| Formula | Case | Functional | Remark | Gibbs energy rise at 25 °C (between the two points that set ωB97M-V's barrier) [kJ/mol] |
|---|---|---|---|---|
| aqueous reaction Si(OH)3-OH + H3O⁺ (acid hydrolysis of the Si-O bond) | with 3 extra explicit water molecules and 1 M etchant, via an associative route | B3LYP-D4/C-PCM | this method missed its lab check; probably too high, as the hydronium must stay beside the bond | 73.7 |
| aqueous-phase scission of the silicon–nitrogen bond in Si(CH3)3-NHSiH3 (a molecular model for SiCN) by the OH⁻ ion | with 3 extra explicit water molecules and 1 M etchant, via an associative route | B3LYP-D4/C-PCM | this method missed its lab check; ωB97M-V's Si-N barriers are far below those from measured etch rates | 113.0 |
| H3O⁺-assisted cleavage of the Si–N bond of Si(NHSiH3)F2-NHSiH3 (a Si3N4 model cluster) by HF in water | 3 additional explicit water molecules, 1 M preassociated etchant, associative pathway | B3LYP-D4/C-PCM | this method missed its lab check; ωB97M-V's Si-N barriers are far below those from measured etch rates | 51.5 |
| splitting of the silicon model compound Si(OH)3-SiH3 at the Si-Si bond by the NH2O⁻ anion in water | with 3 extra explicit water molecules and 1 M etchant, via an associative route | B3LYP-D4/C-PCM | this method missed its lab check; B3LYP-D4 and ωB97M-V disagree, so the saddle may be misplaced | 73.4 |
| splitting of the silicon model compound SiH(SiH3)F-SiH3 at the Si-Si bond by the OH⁻ anion in water | with 3 extra explicit water molecules and 1 M etchant, via an associative route | B3LYP-D4/C-PCM | this method missed its lab check; rough, as its top isn't a saddle | 38.6 |
| NH3-assisted Mo-O hydrolysis step in aqueous etching of MoO3 (modeled by the MoO2(OH)-OMoO2OH cluster) | with 3 extra water molecules treated explicitly, 1 mol L⁻¹ etchant, via hydrolysis | B3LYP-D4/C-PCM | this method missed its lab check; the metal has fewer neighbors than in many solids, so may react far more easily than its film; the metal may hold too few waters; ωB97M-V's barriers on metals are below measured ones; forms with a further bridge, which can be much lower, were left out | 48.7 |
| the aqueous oxidation of the Ge-Ge bond of GeH(GeH3)F-GeH3 (a cluster model of germanium) by HO2⁻ | 3 further explicit waters, etchant at 1 mol/L, multistep oxidation | B3LYP-D4/C-PCM | this method missed its lab check; ωB97M-V's barriers for Ge and SiGe are far above those from measured etch rates | 65.9 |
| splitting of the silicon model compound Si(SiH3)(OH)F-SiH3 at the Si-Si bond by the OH⁻ anion in water | with 3 extra explicit water molecules and 1 M etchant, via an associative route | B3LYP-D4/C-PCM | this method missed its lab check | 48.5 |